According to r2SCAN, skutterudite PrRu4As12 has a shear modulus G of 81 GPa and a modulus of elasticity in tension of 203 GPa. At the r²SCAN+rVV10 level, Na2HfGeO5 [P21/c] shows a shear modulus G of 56 GPa and a modulus of elasticity in tension of 143 GPa. At the r2SCAN level, NaCaVO4 [Cmcm] shows a shear modulus G of 38 GPa and a modulus of elasticity in tension of 97 GPa. At the r2SCAN level, ordered Mg0.7Zn0.3O [Pmmm] shows a shear modulus G of 111 GPa and a modulus of elasticity in tension of 274 GPa. According to r2SCAN, Zr3Hg2N2 [R-3m] has a shear modulus G of 54 GPa and a modulus of elasticity in tension of 143 GPa. According to r²SCAN+rVV10, Ti12GeW2O32 [Fmmm] has a shear modulus G of 104 GPa and a modulus of elasticity in tension of 268 GPa. At the r2SCAN level, Cu3AgBe4 [P4/mmm] shows a shear modulus G of 71 GPa and a modulus of elasticity in tension of 184 GPa. At the r2SCAN level, RaHfN2 [P4/nmm] shows a shear modulus G of 42 GPa and a modulus of elasticity in tension of 111 GPa. At the r²SCAN+rVV10 level, AgHg(BF4)F6 [R-3] shows a shear modulus G of 9 GPa and a modulus of elasticity in tension of 24 GPa. According to r²SCAN+U, bismuth nickel oxide [R3] has a shear modulus G of 60 GPa and a modulus of elasticity in tension of 158 GPa. According to r²SCAN+rVV10, Mo2O5(TeO3) [P-1] has a shear modulus G of 33 GPa and a modulus of elasticity in tension of 83 GPa. At the r2SCAN level, praseodymium scandium oxide [Pnma] shows a shear modulus G of 88 GPa and a modulus of elasticity in tension of 225 GPa. At the r²SCAN+rVV10 level, sodium tetratitanate [P-3c1] shows a shear modulus G of 54 GPa and a modulus of elasticity in tension of 139 GPa. At the r2SCAN level, HoPt [Pnma] shows a shear modulus G of 37 GPa and a modulus of elasticity in tension of 100 GPa. At the r2SCAN level, Cs3Bi7O9Te3 [P63cm] shows a shear modulus G of 6 GPa and a modulus of elasticity in tension of 15 GPa. According to r²SCAN+rVV10, BiIn2O2F5 [Pnma] has a shear modulus G of 39 GPa and a modulus of elasticity in tension of 106 GPa. According to r2SCAN, ScIrZn [Cmcm] has a shear modulus G of 55 GPa and a modulus of elasticity in tension of 145 GPa. At the r2SCAN level, La2WO6 [P212121] shows a shear modulus G of 34 GPa and a modulus of elasticity in tension of 92 GPa. According to r2SCAN, Ba3ZnO4 [I-43d] has a shear modulus G of 16 GPa and a modulus of elasticity in tension of 45 GPa. According to r2SCAN, Pt2TiAl [P63/mmc] has a shear modulus G of 66 GPa and a modulus of elasticity in tension of 178 GPa. At the r2SCAN level, La2Ru2Ga3 [P-1] shows a shear modulus G of 31 GPa and a modulus of elasticity in tension of 83 GPa. According to r2SCAN, Ba7In4HfTa4O24 [R3m] has a shear modulus G of 92 GPa and a modulus of elasticity in tension of 232 GPa. At the r²SCAN+rVV10 level, TlCu3S2 [P-3m1] shows a shear modulus G of 12 GPa and a modulus of elasticity in tension of 32 GPa. According to r2SCAN, La2CuAl3 [P6/mmm] has a shear modulus G of 41 GPa and a modulus of elasticity in tension of 100 GPa. At the r2SCAN level, Co6GeB2 [Immm] shows a shear modulus G of 109 GPa and a modulus of elasticity in tension of 283 GPa. At the PBEsol level, Lu7Zr8N16 [R-3m] shows a shear modulus G of 141 GPa and a modulus of elasticity in tension of 345 GPa. According to r2SCAN, HfZrAgH3 [P4/nmm] has a shear modulus G of 36 GPa and a modulus of elasticity in tension of 100 GPa. At the PBEsol level, Na2RuRhGa4 [P4/mmm] shows a shear modulus G of 32 GPa and a modulus of elasticity in tension of 82 GPa. According to r2SCAN, Mg2InN [P63/mmc] has a shear modulus G of 23 GPa and a modulus of elasticity in tension of 61 GPa. At the r²SCAN+U level, Ba4Mn4MoO3(PO4)(P2O7)3 [P1] shows a shear modulus G of 28 GPa and a modulus of elasticity in tension of 74 GPa. According to r²SCAN+rVV10, ordered In0.5Ga0.5As [Pmn21] has a shear modulus G of 36 GPa and a modulus of elasticity in tension of 90 GPa. At the r2SCAN level, Ni4Zn3Ge [Im-3m] shows a shear modulus G of 39 GPa and a modulus of elasticity in tension of 110 GPa.